InKGe₂O₆ (space group C2/c, monoclinic) / DFT-r2SCAN / minimum nearest-neighbour distance 1.720 Å
Pb3SnS4 (space group P21/m) / DFT-HSE06 / minimum nearest-neighbour distance 2.621 Å
Zr₅ScN₆ (space group C2/m, monoclinic) / DFT-r2SCAN / minimum nearest-neighbour distance 2.258 Å
GaCaLiN₂ (space group P2₁/c, monoclinic) / DFT-HSE06 / minimum nearest-neighbour distance 1.963 Å
Sn₂Zn₂GeO₈ (space group C2/m, monoclinic) / DFT-PBEsol / minimum nearest-neighbour distance 1.883 Å
Ag₄Au₃ (space group C2/m, monoclinic) / DFT-r2SCAN / minimum nearest-neighbour distance 2.720 Å
Sn₂AgAu (space group P2₁/m, monoclinic) / DFT-PBEsol / minimum nearest-neighbour distance 2.847 Å
InAu₅ (space group P2/m, monoclinic) / DFT-r2SCAN / minimum nearest-neighbour distance 2.898 Å
TeSe₅ (space group C2, monoclinic) / DFT-PBEsol / minimum nearest-neighbour distance 2.439 Å
Ru₃Cu₂O₈ (space group C2/m, monoclinic) / DFT-r2SCAN / minimum nearest-neighbour distance 1.928 Å
Pt4CuGa (space group C2/m) / DFT-r2SCAN / minimum nearest-neighbour distance 2.624 Å
GaZnAgTe₃ (space group Cm, monoclinic) / DFT-HSE06 / minimum nearest-neighbour distance 2.584 Å
Pd₃Ca₂Sb₂ (space group C2/m, monoclinic) / DFT-r2SCAN / minimum nearest-neighbour distance 2.708 Å
KRbSb₂S₄ (space group C2, monoclinic) / DFT-HSE06 / minimum nearest-neighbour distance 2.421 Å
In2Al3P3As2 (space group Cm) / DFT-HSE06 / minimum nearest-neighbour distance 2.367 Å
Cu₇Ag₂ (space group C2/m, monoclinic) / DFT-r2SCAN / minimum nearest-neighbour distance 2.470 Å
Pd2Zn3Al2 (space group C2/m) / DFT-r2SCAN / minimum nearest-neighbour distance 2.615 Å